Calculated properties

Formula  Symmetry  Case  Method  Remark  Result
indium gallium zinc oxide  #160  Ir substitutional on In  r²SCAN with HSE06 band edges  the carriers may be the host's own; a charge may not be stable  most positive stable charge 3 e
association complex formed by PtF6 and Al(CH3)3 in the gas phase before they exchange ligands to yield Pt(CH3)F5 and Al(CH3)2F  -  triplet  r²SCAN-D4//ωB97X-D3(BJ)  not checked against measurements; strong spin-orbit coupling is left out  H(298 K) − ΣH(free reactants, 298 K) -358.3 kJ mol⁻¹
reaction Pt(CH3)2(cod)* → Pt(cyclo[CH2CH2CHCHCH2CHCHCH])(CH3)2* + H* on Si-terminated PtSi(011) (axes b < a < c)  -  cod: 1,5-cyclooctadiene  harmonic transition-state theory on optB88-vdW//rev-vdW-DF2  the same calculation in rev-vdW-DF2 missed its lab check on barriers; it probably has a faster way to split  decadic logarithm of the forward rate coefficient in s⁻¹ at 200 °C -0.5; decadic logarithm of the forward rate coefficient in s⁻¹ at 300 °C 1.8; decadic logarithm of the forward rate coefficient in s⁻¹ at 400 °C 3.5; 300 °C reverse rate constant per site at unit coverages, log10(k/s⁻¹) -2.7; log10 of the reaction probability per gas-surface collision at 300 °C 0.0
bare GaAs(110)  -  surface Ga atom (bonded to 3 As, and to Cl of the adsorbate; 0.5 Å below the adsorbate-free surface's top heavy atom) beside intact adsorbed HfCl4, coverage 0.74 per nm²  r²SCAN on r²SCAN+rVV10 geometries  -  ground-state Bader charge of Ga 0.76 e; final-state Bader charge of Ga, including the core-hole charge 0.71 e